Calculated properties

Sc2TcSi2 [C2/m, monoclinic] was studied in r2SCAN, where its net magnetic moment μ equals 0.0 μB/atom. Na2LiInP2 [Ibam, orthorhombic] was studied in HSE06, where its net magnetic moment μ equals 0.0 μB/atom. MoRu7 [P-6m2, hexagonal] was studied in r2SCAN, where its net magnetic moment μ equals 0.0 μB/atom. CdZnGe2As4 [I-4, tetragonal] was studied in HSE06+D3, where its net magnetic moment μ equals 0.0 μB/atom. Ga2TeSe2 [I4_1md, tetragonal] was studied in r2SCAN, where its net magnetic moment μ equals 0.0 μB/atom. Within r2SCAN, Ni5Zn2Sn [I4/mmm, tetragonal] is found to have a net magnetic moment μ of 0.0 μB/atom. Within r2SCAN, LaHf3N4 [P6_3/mmc, hexagonal] is found to have a net magnetic moment μ of 0.0 μB/atom. Within r2SCAN, Y3VO6 [Cmc2_1, orthorhombic] (remark: the magnetic order is undecided) is found to have a net magnetic moment μ of 0.2 μB/atom. Within r²SCAN+rVV10, Ge4SiTe6 [Cc, monoclinic] is found to have a net magnetic moment μ of 0.0 μB/atom. Sm2Dy3Ga4 [P2_1/c, monoclinic] was studied in r2SCAN (remark: 4f moments left out), where its net magnetic moment μ equals 0.0 μB/atom. Within r2SCAN, Dy3GaO6 [Cmc2_1, orthorhombic] (remark: 4f moments left out) is found to have a net magnetic moment μ of 0.0 μB/atom. Within r2SCAN, TaNb3In2C2 [P3m1] is found to have a net magnetic moment μ of 0.0 μB/atom. Within r2SCAN, ScZr2N3 [C2/m, monoclinic] is found to have a net magnetic moment μ of 0.0 μB/atom. LiBa2Ag3Bi4 [P-4m2, tetragonal] was studied in r2SCAN, where its net magnetic moment μ equals 0.0 μB/atom. SrPd [Pm-3m, cubic] was studied in r2SCAN, where its net magnetic moment μ equals 0.0 μB/atom. Within r²SCAN+rVV10, Ce5Sb4As [I4/mmm] is found to have a net magnetic moment μ of 0.0 μB/atom. SmCu2Ge2 [I4/mmm, tetragonal] was studied in r2SCAN (remark: 4f moments left out), where its net magnetic moment μ equals 0.0 μB/atom. Within r2SCAN, Ti4ZnGa5 [P4/m, tetragonal] is found to have a net magnetic moment μ of 0.0 μB/atom. Within r2SCAN, Na2Ca2Ta3O10 [I4/mmm, tetragonal] is found to have a net magnetic moment μ of 0.0 μB/atom. Ti4InAlN2 [P-3m1, trigonal] was studied in r²SCAN+rVV10, where its net magnetic moment μ equals 0.0 μB/atom. MnPdSeO6 [P-31c] was studied in r²SCAN+U, where its net magnetic moment μ equals 0.0 μB/atom. Within r²SCAN+rVV10, Cu2ZnSiS4 [Pmn2_1, orthorhombic] is found to have a net magnetic moment μ of 0.0 μB/atom. LiPbP3O9 [P-1] was studied in r²SCAN+rVV10, where its net magnetic moment μ equals 0.0 μB/atom. Within r2SCAN, Cs2PdAg2 [Immm] is found to have a net magnetic moment μ of 0.0 μB/atom.